Formula, Symmetry, Functional, Result
Mg3Ti2O7, Cmc21, HSE, computed Eg^dir 4.56 eV; computed electronic band gap Eg with SOC included 4.55 eV
LaGaSe2, Cm, r²SCAN+rVV10, computed Eg^dir 1.25 eV
K2CuBr2Cl2, Fmmm, HSE, computed Eg^dir 2.56 eV
Cu2SnS3, Cmc21, HSE, computed Eg^dir 0.70 eV; computed electronic band gap Eg with SOC included 0.70 eV; computed Eg^dir (with SOC) 0.70 eV